We ran r²SCAN on gold tin antimonide (Au4Sn3Sb) [I4/mmm] and found that its nearest neighbours (Au–Sn) is 2.82 Å and its nearest neighbours (Au–Sb) is 2.84 Å.
We ran r²SCAN on intermetallic TiPd8In2 [C2/m] and found that its nearest neighbours (Ti–Pd) is 2.68 Å, its nearest neighbours (Pd–In) is 2.70 Å and its nearest neighbours (Pd–Pd) is 2.71 Å.
When Ba2AgZn3Ge4 [P-4m2] is calculated with r²SCAN, the nearest neighbours (Zn–Ge) is 2.58 Å, the nearest neighbours (Ag–Ge) is 2.67 Å and the nearest neighbours (Ba–Ge) is 3.45 Å.
When sodium cerium arsenide (Na2CeAs2) [P-3m1] is calculated with r²SCAN+rVV10, the nearest neighbours (Na–As) is 2.88 Å and the nearest neighbours (Ce–As) is 2.97 Å.
We ran r²SCAN on intermetallic Sr2Pd3Sn4 [Fmmm] and found that its nearest neighbours (Pd–Sn) is 2.70 Å and its nearest neighbours (Sr–Sn) is 3.46 Å.
We ran r²SCAN+U on rubidium plutonium bromide (Rb2Pu2Br7) [Cmmm] and found that its nearest neighbours (Pu–Br) is 3.03 Å and its nearest neighbours (Rb–Br) is 3.34 Å.
When strontium yttrium telluride (Sr4YTe5) [I4/m] is calculated with r²SCAN+rVV10, the nearest neighbours (Y–Te) is 3.13 Å and the nearest neighbours (Sr–Te) is 3.26 Å.
When potassium indium hydride (KInH) [R-3m] is calculated with r²SCAN+rVV10, the nearest neighbours (In–H) is 1.92 Å and the nearest neighbours (K–H) is 2.71 Å.
We ran r²SCAN on barium rhodium plutonium oxide (BaRhPuO6) [P-31c] and found that its nearest neighbours (Rh–O) is 2.02 Å, its nearest neighbours (Pu–O) is 2.03 Å and its nearest neighbours (Ba–O) is 2.66 Å.
We ran r²SCAN+rVV10 on yttrium bismuth selenide (Y4BiSe3) [Cmmm] and found that its nearest neighbours (Y–Se) is 2.83 Å and its nearest neighbours (Y–Bi) is 3.05 Å.
We ran r²SCAN on intermetallic ZrTa2Rh [P4mm] and found that its nearest neighbours (Ta–Rh) is 2.78 Å, its nearest neighbours (Ta–Ta) is 2.83 Å and its nearest neighbours (Zr–Rh) is 2.87 Å.
When manganese titanium telluride (MnTi4Te8) [R-3m] is calculated with r²SCAN+rVV10, the nearest neighbours (Ti–Te) is 2.78 Å and the nearest neighbours (Mn–Te) is 2.83 Å.
When CHF2KO4S2 [P21/c] is calculated with r²SCAN+rVV10, the nearest neighbours (H–C) is 1.08 Å, the nearest neighbours (S–O) is 1.43 Å, the nearest neighbours (S–F) is 1.60 Å and the nearest neighbours (K–F) is 2.71 Å.
We ran r²SCAN+U on Sr2YMoO6 [P21/c] and found that its nearest neighbours (Mo–O) is 1.92 Å, its nearest neighbours (Y–O) is 2.21 Å and its nearest neighbours (Sr–O) is 2.51 Å.
When YPdAuSn [F-43m] is calculated with r²SCAN, the nearest neighbours (Au–Sn) is 2.97 Å, the nearest neighbours (Pd–Sn) is 2.97 Å and the nearest neighbours (Y–Pd) is 2.97 Å.
We ran r²SCAN on Ti4MoC4N [R-3m] and found that its nearest neighbours (Ti–C) is 2.14 Å, its nearest neighbours (Ti–N) is 2.15 Å and its nearest neighbours (Mo–C) is 2.17 Å.
When cesium gallium chromium oxide (CsGaCr2O8) [P-3m1] is calculated with r²SCAN, the nearest neighbours (Cr–O) is 1.60 Å, the nearest neighbours (Ga–O) is 1.95 Å and the nearest neighbours (Cs–O) is 3.22 Å.
We ran r²SCAN on LaPd4Sn2 [I4/mcm] and found that its nearest neighbours (Pd–Sn) is 2.69 Å and its nearest neighbours (La–Pd) is 3.18 Å.
When K6AtCl5 [C2/m] is calculated with r²SCAN+rVV10, the nearest neighbours (K–Cl) is 3.01 Å and the nearest neighbours (K–At) is 3.40 Å.
We ran r²SCAN on MgAu2Zn [P63/mmc] and found that its nearest neighbours (Au–Zn) is 2.64 Å and its nearest neighbours (Mg–Au) is 2.88 Å.
We ran r²SCAN+rVV10 on potassium praseodymium erbium telluride (K3Pr2ErTe6) [C2/m] and found that its nearest neighbours (Er–Te) is 3.08 Å, its nearest neighbours (Pr–Te) is 3.20 Å and its nearest neighbours (K–Te) is 3.46 Å.
When sodium thallium gallium fluoride (NaTl2GaF6) [Fm-3m] is calculated with r²SCAN, the nearest neighbours (Ga–F) is 1.90 Å, the nearest neighbours (Na–F) is 2.30 Å and the nearest neighbours (Tl–F) is 2.98 Å.
We ran r²SCAN on ScCoCuGa [F-43m] and found that its nearest neighbours (Co–Ga) is 2.64 Å, its nearest neighbours (Sc–Co) is 2.64 Å and its nearest neighbours (Sc–Cu) is 2.64 Å.
We ran r²SCAN on barium bismuth platinum oxide (BaBiPtO6) [P312] and found that its nearest neighbours (Pt–O) is 1.97 Å, its nearest neighbours (Bi–O) is 2.14 Å and its nearest neighbours (Ba–O) is 2.69 Å.
We ran r²SCAN on lanthanum platinum antimonide (La3Pt4Sb4) [Immm] and found that its nearest neighbours (Pt–Sb) is 2.56 Å and its nearest neighbours (La–Pt) is 3.25 Å.
When intermetallic MgPd2Pt4 [C2/m] is calculated with r²SCAN, the nearest neighbours (Mg–Pd) is 2.74 Å and the nearest neighbours (Pt–Pt) is 2.75 Å.
When intermetallic CaIrGaSn [Amm2] is calculated with r²SCAN, the nearest neighbours (Ir–Ga) is 2.61 Å, the nearest neighbours (Ir–Sn) is 2.68 Å and the nearest neighbours (Ca–Ir) is 2.86 Å.
We ran r²SCAN on holmium yttrium nitride (Ho5YN6) [C2/m] and found that its nearest neighbours (Ho–N) is 2.42 Å and its nearest neighbours (Y–N) is 2.44 Å.
We ran r²SCAN on BaAgIn3 [I4mm] and found that its nearest neighbours (Ag–In) is 2.77 Å and its nearest neighbours (Ba–In) is 3.65 Å.
When intermetallic Y4ScIn [P21/m] is calculated with r²SCAN, the nearest neighbours (Y–In) is 3.12 Å, the nearest neighbours (Y–Sc) is 3.21 Å and the nearest neighbours (Y–Y) is 3.28 Å.
We ran r²SCAN+U on SrFeTeO6 [P-31c] and found that its nearest neighbours (Te–O) is 1.93 Å, its nearest neighbours (Fe–O) is 1.95 Å and its nearest neighbours (Sr–O) is 2.54 Å.
When LiAmSe2 [R-3m] is calculated with r²SCAN, the nearest neighbours (Li–Se) is 2.88 Å and the nearest neighbours (Am–Se) is 2.91 Å.